According to r2SCAN+rVV10, P-3m1 Ag2F(10-10) on I41/amd HfSiO4(110), fit 2 (remark: this method failed a lab check: work of separation) has an interfacial work of separation of 1.26 J/m2. At the r²SCAN level, the interface between Sb3W and HfSiO4 (remark: a learned potential made the glass) shows a work function of the separated electrode of 4.39 eV and an unrelaxed W_sep of 0.159 J/m2. According to r2SCAN+rVV10, P63/mmc Ta2AlC(0001) on Fm-3m Cu(111) has an interfacial work of separation of 4.58 J/m2, a shortest distance across the interface of 2.49 angstrom and a contact potential across the interface of 0.255 eV. According to r2SCAN+rVV10, the Co (0001)/NaCl (001) interface (remark: this method failed a lab check: a work of adhesion's change between two substrates) has an interfacial work of separation of 0.430 J/m2, an interfacial work of adhesion (bounded above by 2γ of the metal) of 0.432 J/m2 and an equilibrium wetting angle θeq of 146 degrees. At the r²SCAN level, the interface between TaN and Al2O3 (remark: a learned potential made the glass; this method failed a lab check: effective work function on HfO₂) shows a metal gate effective work function of 3.75 eV. According to r2SCAN+rVV10, orthorhombic CaZrO3 (010) with a hexagonal AuSn (10-10) overlayer has a shortest distance across the interface of 2.17 angstrom and a dipole-induced potential shift at the interface of 2.60 eV. At the r2SCAN+rVV10 level, α-W (110) with a cubic TiRu (110) overlayer shows an interfacial work of separation of 6.48 J/m2, a shortest distance across the interface of 2.67 angstrom and a contact potential across the interface of -0.483 eV. According to r2SCAN+rVV10, trigonal CaMg2N2 (0001) with a cubic SnTe (100) overlayer has an interfacial work of separation of 0.792 J/m2, a shortest distance across the interface of 2.21 angstrom and a dipole-induced potential shift at the interface of 1.55 eV.